First-principles data

Formula  Case  Functional  Remark  Quadrupole coupling C_Q of ⁶⁷Zn [MHz]  Field-gradient asymmetry η
a-In–Ga–Zn–O with cation ratio In:Ga:Zn = 2:1:2  Zn atom (bonded to 4 O; 3.35 Å from the defect) at interstitial H (charge +1; as a hydroxyl; nearest metals In at 2.5 Å, In at 2.5 Å, In at 2.7 Å, Zn at 3.0 Å and In at 3.3 Å)  r²SCAN  such values missed their lab check; a learned potential made the glass  17.8  0.75